A native Si interstitial (Si_i) in orthorhombic Rh2 Si1 [Pnma] was studied in RPBE (remark: not checked against measurements), where its effective formation energy at 300 °C and exact stoichiometry equals 3.65 eV. a single Si vacancy at the Si-terminated (021) surface of C49 HfSi2 (surface atoms displaced to the lowest-energy structure found in the as-cut cell) was studied in RPBE (remark: not checked against measurements; uses lower magnetic states in which it wasn't relaxed), where its effective formation energy E_f,eff at T = 300 °C, referenced to the stoichiometric bulk equals 1.00 eV. Within DFT (PBEsol), a native Si interstitial (Si_i) in cubic cobalt disilicide [Fm-3m] (remark: not checked against measurements; its lowest form is Si on Co's site plus Co interstitial) is found to have an effective formation energy at 300 °C and exact stoichiometry of 1.28 eV and a binding energy (positive if bound) for Si on Co's site and Co interstitial of -0.18 eV. The Al vacancy (V_Al) in monoclinic Al8 Mo3 [C2/m] (unit cell angle β = 101°) was studied in DFT (PBEsol) (remark: the same calculation in r2SCAN missed its lab check on diffusion in compounds), where its effective formation energy at 300 °C and exact stoichiometry equals 2.11 eV. Within RPBE, the Al adatom on Al/Ti-terminated D022 Al3Ti(112) (ideal bulk termination) (remark: not checked against measurements; uses lower magnetic states in which it wasn't relaxed; this ideal face wouldn't be stable in equilibrium) is found to have an effective formation energy E_f,eff at T = 300 °C, referenced to the stoichiometric bulk of 0.48 eV. Within DFT (PBEsol), the Ni vacancy on Ni/Si-terminated fluorite NiSi2(331) (lowest-energy termination, no surface reconstruction) (remark: not checked against measurements; its lowest form is Si vacancy plus Si on Ni's site; which defect holds an off-stoichiometry is unsure; this ideal face wouldn't be stable in equilibrium) is found to have an effective formation energy E_f,eff at T = 300 °C, referenced to the stoichiometric bulk of 0.19 eV. Within RPBE, interstitial Al in Zr4Al3 [P6/mmm] (remark: not checked against measurements) is found to have an effective formation energy at 300 °C and exact stoichiometry of 3.94 eV. Within DFT (PBEsol), the Mo vacancy on Si-terminated A15 Mo3Si(111) (lowest-energy termination, no surface reconstruction) (remark: not checked against measurements; this ideal face wouldn't be stable in equilibrium) is found to have an effective formation energy E_f,eff at T = 300 °C, referenced to the stoichiometric bulk of 0.31 eV. Within RPBE, the Al vacancy on Al/Ti-terminated Cmmm Al2Ti(010) (lowest-energy bulk-like termination, cell with a < b) (remark: not checked against measurements) is found to have an effective formation energy E_f,eff at T = 300 °C, referenced to the stoichiometric bulk of 1.42 eV. Within RPBE, the Si adatom on Si-terminated MnP-type NiSi(101) (top atoms shifted to the lowest form found in the cut's own cell) (remark: not checked against measurements; this form of the face wouldn't be stable in equilibrium) is found to have an effective formation energy E_f,eff at T = 300 °C, referenced to the stoichiometric bulk of -0.12 eV. Within RPBE, the Al adatom on the Al-terminated (001) surface of P21/m AuAl (β = 92° unit cell, ideal cut with the energetically most stable termination) (remark: not checked against measurements; its lowest form is Al on Au's site plus Au adatom; this ideal face wouldn't be stable in equilibrium) is found to have an effective formation energy E_f,eff at T = 300 °C, referenced to the stoichiometric bulk of -0.01 eV. V_Al-V_Y divacancy in hexagonal Al3 Y1 [P6_3/mmc] was studied in RPBE (remark: the same calculation in r2SCAN missed its lab check on diffusion in compounds), where its effective formation energy at 300 °C and exact stoichiometry equals 2.97 eV. Within RPBE, interstitial Zr in ZrAl [Cmcm] (remark: not checked against measurements; its lowest form is Zr on Al's site plus Al interstitial) is found to have an effective formation energy at 300 °C and exact stoichiometry of 3.31 eV and a binding energy (positive if bound) for Zr on Al's site and Al interstitial of 0.41 eV. the Si vacancy on Si-terminated W5Si3-type W5Si3(110) (top atoms shifted to the lowest form found in the cut's own cell) was studied in DFT (PBEsol) (remark: not checked against measurements), where its effective formation energy E_f,eff at T = 300 °C, referenced to the stoichiometric bulk equals 1.72 eV. Within r2SCAN meta-GGA, Os_Al–V_Al defect complex in cubic Al1 Os1 [Pm-3m] (remark: this method missed its lab check on diffusion in compounds; its lowest form is Os vacancy plus 2 × Os on Al's site; uses lower magnetic states in which it wasn't relaxed) is found to have an effective formation energy at 300 °C and exact stoichiometry of 2.36 eV. the Si vacancy on Si/Ti-terminated FeB-type TiSi(010) (ideal cut) was studied in r2SCAN meta-GGA (remark: not checked against measurements; uses lower magnetic states in which it wasn't relaxed; this ideal face wouldn't be stable in equilibrium), where its effective formation energy E_f,eff at T = 300 °C, referenced to the stoichiometric bulk equals 1.33 eV.